Computed values

- Mg-doped, O-deficient tetragonal HfO2 (P42/nmc) with Mg on 3.12% of cation sites and compensating vacancies on 1.56% of O sites, clamped to the polar phase's (111) plane at -2% biaxial strain, in its own lowest orientation, one quasi-random Hf31MgO63 cell: r²SCAN+rVV10 (remark: the tetragonal cell is distorted, and is tetragonal only on average) mean Bader charge of Mg 1.77 e, mean Bader charge of Hf 2.73 e, mean Bader charge of O -1.37 e
- polar Pca2₁ ZrO2 containing Mg on 3.12% of cation sites together with compensating O-site vacancies on 1.56% of O sites, clamped to the polar phase's (111) plane at +2% biaxial strain, in its own lowest orientation, one quasi-random Zr31MgO63 cell: r²SCAN+rVV10 mean Bader charge of Mg 1.77 e, mean Bader charge of Zr 2.69 e, mean Bader charge of O -1.35 e